DFT results

* bare Ru(0001) vs. a-HfO2 (6.7 OH/nm²), initial uptake of (cyclopentadienyl)tris(dimethylamido)hafnium after the inhibitor butylamine (100 Pa; a full layer wherever it stays), precursor pressure of 10 Pa: transition-state theory on optB88-vdW//r2SCAN+rVV10 (no better than guessing on published processes) (remark: r2SCAN+rVV10 missed its lab check on sticking probabilities; first steps on ideal surfaces, not a film's selectivity; one patch of a glass that a learned potential made; this approach missed its lab check on selectivity; uptake on Ru(0001) may be too high) decadic logarithm of the uptake rate ratio r(Ru(0001))/r(HfO2) at 150 °C -13.6